First-principles data

| crystal | space group | theory | remark | ω_max(Γ) [cm-1] |
|---|---|---|---|---|
| HgSiO₂ | Fd3̄m, no. 227 | DFT-r2SCAN | without LO-TO splitting | 1087 |
| RbTaF₆ (rubidium tantalum fluoride) | R3̄, no. 148 | DFT-r2SCAN | without LO-TO splitting | 686 |
| matlockite-type PbBrF | - | DFT-HSE06 | without LO-TO splitting | 273 |
| Tl₂C₂O₄ | P2₁/c, no. 14 | r2SCAN+rVV10 | without LO-TO splitting | 1586 |
| Li₂LaO₃H | P2₁/m, no. 11 | DFT-HSE06 | without LO-TO splitting | 3856 |
| La₃BiO₆ (lanthanum bismuth oxide) | P3̄m1, no. 164 | DFT-HSE06 | without LO-TO splitting | 507 |
| CsAl(SeO4)2 | P-3 | DFT-r2SCAN | without LO-TO splitting | 974 |
| Au2Se | Pn-3m | DFT-r2SCAN | without LO-TO splitting | 271 |